Calculated properties

| crystal | symmetry | case | theory | result |
|---|---|---|---|---|
| VO(AsO4) | P4/n | - | DD-r²SCANH with spin-orbit coupling | theoretical band gap 4.48 eV |
| GaN: GaN with 1 C added and 2 N removed, in charge state −1, structure 8e8b14 | - | - | PBEsol | energy from the start 0.00 eV |
| Ag2TaSbO6 | R-3 | - | r²SCAN+rVV10 | net magnetic moment 0.00 μB per atom |
| H\|Ge3\|Cl at −1.5% strain with 8×10¹² holes per cm² | - | - | LDA (rigid bands) | Stark shift of the gap -45 meV |
| MoTeO6 | R-3, #148 | - | r²SCAN+U | density 5.51 g/cm³; energy above competing phases 53 meV/atom |
| Eu2H3I | P-3m1, #164 | - | DFT (r2SCAN) | density 6.50 g/cm³; energy above competing phases 1 meV/atom; cohesive energy 3.11 eV/atom |
| Ca2MgSb2 | Pnma, #62 | - | r²SCAN+rVV10 | net magnetic moment 0.00 μB per atom |
| PdCu7 | Fm-3m | - | DFT (PBE) | volume 12.4 Å³ per atom |
| Li2HfCu | P4/nmm, #129 | - | DFT (r2SCAN) | density 5.93 g/cm³; cohesive energy 3.40 eV/atom; states at Fermi level 0.45 per eV per atom |
| strontium thiogallate | Cccm, #66 | - | DFT (r2SCAN) | density 3.53 g/cm³; energy above competing phases 14 meV/atom; cohesive energy 4.12 eV/atom |
| Hf4Zn2C3 | R-3m | - | DFT (PBEsol) | volume 14.2 Å³ per atom |
| KZn3AlS5 | Pmn2_1, #31 | (010) face | r²SCAN+rVV10 | ionization potential 2.43 eV |
| Th3In | Pm-3n, #223 | - | DFT (PBE) | formation energy -0.03 eV per atom |
| AcRuGa2 | Cmcm | - | DFT (r2SCAN) | density 8.76 g/cm³; energy above competing phases 64 meV/atom; cohesive energy 4.39 eV/atom; states at Fermi level 0.62 per eV per atom |
| UAl2Si2 | Cmmm, #65 | - | DFT (r2SCAN) | net magnetic moment 0.00 μB per atom |
| La2SF4 | R-3m, #166 | - | r²SCAN, with faces that a learned potential relaxed and DFT didn't | formation energy of a 5 nm particle, from slabs that a learned potential relaxed and DFT didn't -3.951 eV per atom |